DFT results

Within HISS, AlMo6Ge (Pm-3, cubic) is found to have a lowest q = 0 optical phonon frequency ν_opt (minus sign if imaginary) of 154.8 cm^-1.
SnAg2CdS4 (I-4, tetragonal) was studied in OFR2, where its calculated band gap Eg equals 0.5 eV.
HfW2AlN4 (P3m1) (on the lattice of NbW2AlN4) was studied in DFT-HSE06, where its mean density of states in a window of roughly ±0.2 eV centred on EF equals 0.427 states/eV per atom.
Within rVV10, ZnSrAsI (R-3m, rhombohedral) (lattice parameters set to CaZnAsI values) (remark: without LO-TO splitting) is found to have a highest optical phonon frequency at Γ of 203 cm^-1.
Within DFT-HSE06, PdPtSr4 (C2/m, monoclinic) is found to have a formation energy from the elements of -0.6 eV/atom.
Ag3Cs3Sb2 (R-3m, rhombohedral) was studied in DFT-r2SCAN, where its volume per atom equals 38 Å³/atom.
MgBaOPo (P63mc, hexagonal) (biaxially strained by +1% in the (0001) plane) was studied in DFT-HSE06, where its lattice parameter a equals 4.493 Å, its c lattice constant equals 13.20 Å, its density ρ equals 5.564 g/cm^3, its mean nearest-neighbor separation equals 2.336 Å, its minimum distance from O to its nearest neighbors equals 1.890 Å and its distance from O to its farthest first-shell neighbor equals 1.890 Å.
Within DFT-r2SCAN, AlGa2P3 (I-4m2, tetragonal) (biaxially strained by +1.5% in the (001) plane) is found to have a volume per atom of 21 Å³/atom.